1. c-diindium trioxide, erbium atom occupying an indium lattice site, C2-symmetric In site, charge +2: hybrid DFT (HSE06) on-site force constant of Er (softest direction) 16.3 eV/Å², on-site force constant of Er (intermediate direction) 21.4 eV/Å², on-site force constant of Er (stiffest direction) 26.3 eV/Å²